When CdS₄TeZn₄ [R3m] is calculated with PBEsol, the enthalpy of formation is -0.65 eV per atom.
We ran HSE06+D3 on Cl₃Te [Cm] (at 6 GPa) and found that its lowest zone-center optical phonon frequency (negative if imaginary) is 60.37 cm⁻¹.
We ran r²SCAN+SOC on YTaAs [I4/mmm] and found that its enthalpy of formation is -0.94 eV per atom.
We ran LDA on Ge₂WZr [P6̄m2] (on the lattice of WTiGe2) and found that its average v_F is 4.095 10⁵ m/s.
We ran HSE06 on Cd₂S₃Zn [P3̄m1] and found that its volume per atom is 18.9 Å³ per atom.
We ran HSE06+D3 on YFI2 [P63/mmc] (+3% biaxial strain in the (11-20) plane) and found that its volume per atom is 30.0 Å³ per atom.
When LaSiZr [P4/nmm] is calculated with mBEEF, the density of states within about 0.2 eV of the Fermi energy is 1.188 states/eV per atom.
We ran LDA on IrB [Cmcm] (on the lattice of NiB) and found that its density of states within about 0.2 eV of the Fermi energy is 0.280 states/eV per atom and its average v_F is 6.168 10⁵ m/s.
We ran SCAN+rVV10 on O₃PdSr [P6₃22] and found that its volume per atom is 15.1 Å³ per atom.
When Au₂BiGe₂Sb [Pm] is calculated with r2SCAN, the enthalpy of formation is 0.12 eV per atom.
When AlMn₂Mo [Fm3̄m] (-3% biaxial strain in the (001) plane) is calculated with PBEsol+DMFT, the largest lasting magnetic moment of any d shell in the paramagnetic regime is 1.301 Bohr magnetons, the max. d-shell μ_inst is 2.392 Bohr magnetons and the quasiparticle mass enhancement is 2.520.
When Cu₃Pt [Pm3̄m] is calculated with PBEsol, the incompressibility is 199 GPa.
We ran HSE06 on FeRhCoSi [F-43m] (+2% uniaxial strain along [001], other dimensions held) (remark: without LO-TO splitting) and found that its highest-frequency Γ mode without LO–TO splitting is 277 cm⁻¹.
When Y2BiO2 [I4/mmm] is calculated with r2SCAN, the enthalpy of formation is -2.96 eV per atom.
We ran PET-OMat-S (machine-learned potential) on AsCsRb₂ [Fm3̄m] and found that its Voigt–Reuss–Hill shear modulus is 5.32 GPa, its VRH-averaged elastic modulus E is 13.91 GPa, its C11 is 16.50 GPa, its C12 is 9.82 GPa, its C44 is 7.27 GPa and its Poisson's ratio (Voigt–Reuss–Hill average) is 0.307.
When BaCu₂Ni [R3m] is calculated with HSEsol, the theoretical band gap is 0.00 eV.
We ran MS-PBEl on GaN₂SbSc₄ [P6̄m2] and found that its enthalpy of formation is -1.23 eV per atom.
When TiMoCu2Ge4 [P4mm] is calculated with HSE06 (remark: doubtful: it includes the strain energy of another functional's geometry), the enthalpy of formation is -0.21 eV per atom.
When Ag₂S₂Sr [I4₁/amd] (+2% uniaxial strain along [110]) is calculated with r2SCAN, the strain-induced change in total energy is 0.993 meV per atom and the uniaxial normal stress (compression negative) is 0.664 GPa.
We ran r2SCAN on Al₂O₆W [P3̄1m] (-3.6% biaxial strain in the (0001) plane, other dimensions held) and found that its theoretical direct band gap is 3.549 eV.
When CaNi2InZn2 [P-3m1] (on the lattice of CaNi2AgZn2) is calculated with HSE06, the lowest zone-center optical phonon frequency (negative if imaginary) is 97.81 cm⁻¹.
We ran rigid-ion Morse (force field) on Ba₄O₁₀Sn₃ [I4/mmm] and found that its incompressibility is 126 GPa.
When Bi₃O₁₂Sb₃W [R3] is calculated with PBEsol, the aggregate compressional wave velocity V_P is 3.320 km/s, the aggregate shear-wave velocity V_S is 1.742 km/s and the Θ_D (elastic) is 234.8 K.
We ran SevenNet-0 (machine-learned potential) on NRuScTi₂ [I4/mcm] (remark: without LO-TO splitting) and found that its highest-frequency Γ mode without LO–TO splitting is 495 cm⁻¹.
When PbS₂Sn [R3̄m] is calculated with LDA (remark: without LO-TO splitting), the highest-frequency Γ mode without LO–TO splitting is 230 cm⁻¹.
We ran LDA on Ge₅Sn [Imm2] and found that its lowest zone-center optical phonon frequency (negative if imaginary) is 65.53 cm⁻¹.
When NP₇Sn₄ [R3] is calculated with PBEsol, the enthalpy of formation is 0.05 eV per atom.
When AlBa₂O₆Ta [Fm3̄m] (on the lattice of Sr2AlTaO6) is calculated with r2SCAN, the ε(0) is 17.3.
We ran HSE06 on Ga3Al2AsSb4 [Imm2] (+0.75% uniaxial strain along [010]) and found that its theoretical direct band gap is 0.948 eV, its strain-induced change in total energy is 0.448 meV per atom and its uniaxial normal stress (compression negative) is 0.684 GPa.
We ran AM05+SOC on SnGe4Pb7 [P3m1] and found that its volume per atom is 27.5 Å³ per atom.
We ran MACE-MPA-0 (machine-learned potential) on GaIn₃P₂Sb₂ [C2] (+2% biaxial strain in the (100) plane) (remark: without LO-TO splitting) and found that its highest-frequency Γ mode without LO–TO splitting is 309 cm⁻¹.
We ran r2SCAN on MgPtSc [Cmcm] (-3% biaxial strain in the (001) plane) and found that its lowest zone-center optical phonon frequency (negative if imaginary) is 64.68 cm⁻¹.